GFN1-xTB (tight binding) gives GeSi5N8 (space group Pm) ((001) biaxial strain, ε = -1%) a harmonic mean of the directional hole effective masses of 1.869 mₑ, a total energy per atom referenced to zero strain of 2.343 meV/atom and an average in-plane stress (tensile positive) of -3.272 GPa.